First-principles data

Q: What does r²SCAN give for FePd₂ (I4/mmm)?
A: The net moment is 1.34 μB per atom.

Q: What does r2SCAN+rVV10 give for CsRbIn₂Br₈ (I4̄)?
A: The electron density of states mass is 0.52 m_e, the effective density of conduction states at 300 K is 9.5e+18 per cm³, the distance to the next conduction band is 0.82 eV, the hole mass is 4.9 m_e, the hole density of states mass is 8.1 m_e and the effective density of valence states at 300 K is 5.8e+20 per cm³.

Q: What does r²SCAN give for TaMoCo (Ima2)?
A: The nearest neighbours (Co–Co) is 2.43 Å, the nearest neighbours (Mo–Co) is 2.56 Å and the nearest neighbours (Ta–Co) is 2.56 Å.

Task: estimate the r2SCAN+rVV10 result for Ca₂SnTe₃ (Immm).
Answer: energy of formation -1.35 eV per atom

Task: estimate the r2SCAN+rVV10 result for PtBi2 (P31m).
Answer: unscreened plasma energy of free electrons 3.40 eV, least unscreened plasma energy over polarisations 3.05 eV, lowest plasmon 13.85 eV, plasmonic quality −ε1/ε2 at 633 nm 0.09, sunlight absorbed by an opaque piece 36 % and daylight through a 10 nm film 14 %

Q: What does r2SCAN+rVV10 give for Fr₂KGaCl₆ (Fm3̄m)?
A: The field gradient Vzz (Fr) is 0.00 ×10²¹ V/m², the field gradient Vzz (K) is 0.00 ×10²¹ V/m², the field gradient Vzz (Ga) is 0.00 ×10²¹ V/m², the field gradient Vzz (Cl) is 12.6 ×10²¹ V/m², the field gradient's asymmetry (Cl) is 0.00 and the quadrupole coupling size (Cl) is 24.8 MHz.

Q: What does r²SCAN give for Sr₂Cu₄SnSb₃ (P4̄m2)?
A: The reflectance (450 nm) is 46 %, the reflectance (550 nm) is 39 %, the reflectance (633 nm) is 33 % and the reflectance (650 nm) is 33 %.

Task: estimate the r²SCAN result for La2NiIr (P21/m).
Answer: interband ε2 (0.5 eV) 29, interband ε2 (0.75 eV) 26, interband ε2 (1 eV) 26, interband ε2 (1.25 eV) 31, interband ε2 (1.5 eV) 30 and interband ε2 (2 eV) 25

Task: estimate the r²SCAN result for BaAu₂Al₂ (I4/mmm).
Answer: plasma frequency 5.08 eV, rms Fermi velocity 6.64 ×10⁵ m/s, resistivity times mean free path 13.7 ×10⁻¹⁶ Ω m², lowest plasma frequency 3.47 eV, highest plasma frequency 5.72 eV and resistivity times mean free path along best axis 10.9 ×10⁻¹⁶ Ω m²

Q: What does r2SCAN+rVV10 give for InHf₄Te₈ (R3̄m) (remark: metallic, and in good metals electrons carry most of the heat)?
A: The bulk over shear modulus is 1.08, the longitudinal sound speed is 2.57 km/s, the transverse sound speed is 1.65 km/s, the mean sound speed is 1.82 km/s, the Debye temperature is 169 K and the minimum lattice thermal conductivity is 0.32 W/(m K).

Q: What does r²SCAN give for Ca₃Co₄Sn₄ (I4̄3m)?
A: The largest spin moment within a sphere is 1.20 μB and the best other order less best altermagnet is -30 meV per magnetic atom.

Task: estimate the r²SCAN result for Sr₆Au₃P (P2₁/c).
Answer: nearest neighbours (Sr–P) 2.96 Å and nearest neighbours (Sr–Au) 3.08 Å